Calculated properties

We ran r2SCAN on Au1 Ca8 Pd2 in Cm and found that its nearest-neighbour bond length d(Ca–Pd) is 2.91 angstrom and its nearest-neighbour bond length d(Ca–Au) is 3.07 angstrom.

We ran r2SCAN on Pt1 Ta6 V1 in Pm3̄ and found that its nearest-neighbour Ta–Ta distance is 2.57 angstrom, its nearest-neighbour bond length d(Ta–V) is 2.88 angstrom and its nearest-neighbour bond length d(Ta–Pt) is 2.89 angstrom.

When Cl1 H6 N2 Zn1 in C2/c is calculated with r²SCAN+rVV10, the nearest-neighbour bond length d(N–H) is 1.02 angstrom, the nearest-neighbour bond length d(Zn–N) is 2.03 angstrom and the nearest-neighbour bond length d(H–Cl) is 2.28 angstrom.

We ran r2SCAN on CaBe2Ge2-type TbIr₂Si₂ and found that its nearest-neighbour bond length d(Ir–Si) is 2.36 angstrom and its nearest-neighbour bond length d(Tb–Ir) is 3.13 angstrom.

When Ru3Al2B2 in Cmmm is calculated with r2SCAN, the nearest-neighbour B–B distance is 1.80 angstrom, the nearest-neighbour bond length d(Ru–B) is 2.26 angstrom and the nearest-neighbour bond length d(Ru–Al) is 2.52 angstrom.

When Fe2 Np1 Si2 in I4/mmm is calculated with r2SCAN, the nearest-neighbour bond length d(Fe–Si) is 2.34 angstrom and the nearest-neighbour bond length d(Np–Si) is 3.09 angstrom.

When Ir1 Sb2 Ti4 in I4/mcm is calculated with r2SCAN, the nearest-neighbour Ir–Ir distance is 2.54 angstrom, the nearest-neighbour bond length d(Ti–Ir) is 2.64 angstrom and the nearest-neighbour bond length d(Ti–Sb) is 2.83 angstrom.

When Cu4 Ga3 Sc2 Zn1 in P4̄m2 is calculated with r2SCAN, the nearest-neighbour bond length d(Cu–Ga) is 2.32 angstrom, the nearest-neighbour bond length d(Cu–Zn) is 2.44 angstrom and the nearest-neighbour bond length d(Sc–Cu) is 2.93 angstrom.